{"formula": "fluorite-type LuH2", "sg": "Fm-3m", "case": "(111) surface, 14.5 Å film", "xc": "PBE+D3", "density of states within about 0.2 eV of the Fermi level [states/eV per atom]": 0.160}
{"formula": "Ti2SO(0 1 0)", "sg": "Imm2", "case": "slab thickness = 9.2 Å", "xc": "GGA-PBEsol", "work function [eV]": 3.66}
{"formula": "CuBi", "sg": "P63/mmc", "case": "(11-20) surface, 8.7 Å film", "xc": "GGA-PBE", "work function [eV]": 4.17}
{"formula": "Hf2CSi", "sg": "Pmn2_1", "xc": "GGA-PBEsol", "lattice constant a [Å]": 3.195, "lattice constant b [Å]": 7.082, "lattice constant c [Å]": 5.460}
{"formula": "anticotunnite Na2S", "case": "Ca_Na (3-fold site), site fraction 1/16", "xc": "GGA-PBEsol", "lattice constant a [Å]": 7.151, "lattice constant b [Å]": 4.305, "lattice constant c [Å]": 8.523, "mean distance from the doped site to its 3 nearest neighbours [Å]": 2.830, "change in volume per atom [%]": 3.869}
{"formula": "MgCdSn2P4", "sg": "I-4", "case": "Sb_Cd, site fraction 1/4", "xc": "GGA-PBEsol", "lattice constant a [Å]": 5.955, "lattice constant c [Å]": 11.49, "mean distance from the doped site to its 4 nearest neighbours [Å]": 2.697, "change in volume per atom [%]": 2.148}
{"formula": "beta-Si3N4(0001)", "sg": "P6_3/m", "case": "slab thickness = 4.4 Å", "expt.": "Si3N4 (phase not stated): mean surface energy 1.8 J/m² (powder, clean, not oxidised)", "xc": "PW91", "remark": "doubtful: it includes the strain energy of another functional's geometry", "surface energy [J/m2]": 2.83}
{"formula": "GeSi7", "sg": "P3m1", "xc": "r²SCAN", "lattice constant a [Å]": 3.853, "lattice constant c [Å]": 12.66}